1. TiMo2Si2C5 (space group P3m1): LDA (remark: doubtful: it includes the strain energy of another functional's geometry) ΔE_f 0.13 eV atom⁻¹
2. Fe₄IrPdGe₂ (space group P4̄m2): PBEsol ΔE_f -0.12 eV atom⁻¹
3. zinc silicate-II: SevenNet-0 (machine-learned potential) ΔE_f -2.06 eV atom⁻¹ [experiment: Zn2SiO4 (R-3): formation enthalpy -1636.7 kJ/mol (298 K)]
4. Ca₂FeMoO₆ (space group Fm3̄m): PBEsol ΔE_f -2.27 eV atom⁻¹
5. InGa6As5Bi2 (space group Imm2): PBEsol ΔE_f -0.15 eV atom⁻¹
6. cadmium hexafluorozirconate (space group Cmme): r2SCAN ΔE_f -3.46 eV atom⁻¹
7. LuHfNO2 (space group Imma): HSE06 (remark: doubtful: it includes the strain energy of another functional's geometry) ΔE_f -2.85 eV atom⁻¹
8. NbNi₄Pd₂Zn (space group P4̄m2): LAK (remark: doubtful: it includes the strain energy of another functional's geometry) ΔE_f -0.14 eV atom⁻¹